DFT results

Compound; System; Theory; Remark; Ground-state Bader charge of W [e]; W Bader charge (core-hole state, incl. hole charge) [e]
clean (110) surface of tungsten; "surface W atom (bonded to 10 W, and to Cl of the adsorbate; level with the adsorbate-free surface's top heavy atom; one of 3 alike) beside the adsorbed product of the step SiH2Cl2 → SiH2Cl* + Cl*, adsorbate coverage of 0.88 per nm²"; r2SCAN on r2SCAN+rVV10 geometries; the product may have lower forms; 0.09; -0.46